First-principles data

Compound, Symmetry, Case, Method, Remark, Result
PbGaAlS4, P4/nbm, -, r²SCAN, without LO-TO splitting, highest optical phonon frequency at Γ 480 cm⁻¹
ordered Mg0.5Zn0.5RhN, P4/mmm, -, SG4, -, density of states within about 0.2 eV of the Fermi energy 0.639 states/eV per atom
Ba2SrMg, P4/mmm, -, GGA-PBEsol, -, ρ × λ (directional average) 28.48 10⁻¹⁶ Ω m²; in-plane ρ0 × λ (⊥ c) 23.05 10⁻¹⁶ Ω m²; ρλ product along [001] 53.86 10⁻¹⁶ Ω m²; νH 0.239; vL (polycrystal) 2.663 km s⁻¹; polycrystalline shear wave velocity 1.560 km s⁻¹
BeHgS2, R3m, -, r²SCAN, -, electron effective mass 0.17 m0
Mg6AgGa, I4/mmm, -, HSE, -, density of states within about 0.2 eV of the Fermi energy 0.305 states/eV per atom
ordered Sn0.5Ge1.5C, P3m1, ε_biax = +1.6% in the (0001) plane, HSE, -, density of states within about 0.2 eV of the Fermi energy 0.075 states/eV per atom; strain energy Es 6.688 meV per atom; average in-plane stress (tensile positive) 3.878 GPa
Cd4Hg2S3TeSe2, Cm, -, SevenNet-0 (machine-learned potential), without LO-TO splitting, highest optical phonon frequency at Γ 257 cm⁻¹
AgBiF4, P4/mmm, -, r²SCAN, doubtful, hole conductivity effective mass (directional harmonic mean) 5.490 m0